Calculated properties

formula  case  theory  remark  activation barrier from the separately adsorbed reactants [eV]
reaction Ru(acac)2(CO)2* + H* → Ru(acac)(CO)2* + Hacac* on Ru(0001) precovered with 5.0 H per nm²  1.59 nm² cell, Hacac: acetylacetone (enol), acac: acetylacetonate  rev-vdW-DF2  this method missed its lab check on clean surfaces' barriers; the search may have missed a lower arrangement of the layer; only an estimate, as no saddle converged  1.32
chlorine-assisted abstraction NH3* + Cl* → NH2* + HCl* on Mo(110) precovered with 5.3 Cl per nm²  A = 1.12 nm²  optB88-vdW//rev-vdW-DF2  the same calculation in rev-vdW-DF2 missed its lab check on clean surfaces' barriers; the layer rearranges into a higher form than its reference, and a lower one may exist; a lower minimum lies just before the saddle  1.58